Task: estimate the r²SCAN (on a learned potential's structure, coarse mesh) result for the Ru (11-21) grain boundary.
Answer: boundary energy 1.01 J/m²

Task: estimate the PET-MAD (a learned potential) result for a Σ7(111) twist grain boundary in copper.
Answer: boundary energy 0.37 J/m² and excess volume 0.112 Å

Q: What does PET-MAD (a learned potential) give for a Σ13(320) grain boundary in Mo?
A: The boundary energy is 1.68 J/m² and the excess volume is 0.151 Å.